DFT results

transition-state theory on rev-vdW-DF2//r2SCAN+rVV10 run on methylated amorphous SiO2 (a model of SiOCH), with 2.8 Si-CH3 and 1.4 OH per nm², reaction C2F3O2* + H2 → CF3COOH + H* at a full inhibitor layer of CF3COOH (bound by CF3COOH + OH* → C2O2F3* + H2O; 0.7 per nm²), 1.45 nm² cell, gas at 10 Pa (remark: r2SCAN+rVV10 missed its lab check on layers' densities and losses; one patch of a glass that a learned potential made; the slab may have a lower form) finished: Arrhenius activation energy of the reaction from the adsorbed state (250 °C) = 1.77 eV, log10 of the rate constant of the reaction from the adsorbed state in s⁻¹ (250 °C) = -8.0, log10 of the reverse rate constant in s⁻¹ (250 °C) = 2.8, log10 of the reaction probability per collision (250 °C) = -19.9